Computed values

We ran r2SCAN meta-GGA on orthorhombic ScNi6In6 in Immm, no. 71 and found that its elastic constant (C44) is 43.2 GPa, its elastic constant (C55) is 62.3 GPa and its elastic constant (C66) is 41.8 GPa.